Computed values

Q: What does r²SCAN+SOC give for electron carriers in GaGeO$_{3}$ (P$\bar{3}$1m, #162)?
A: The Seebeck coefficient at 600 K (doping 1e+18 per cm³) is -429 μV/K, the Seebeck coefficient at 600 K (doping 1e+19 per cm³) is -237 μV/K and the Seebeck coefficient at 600 K (doping 1e+20 per cm³) is -84 μV/K.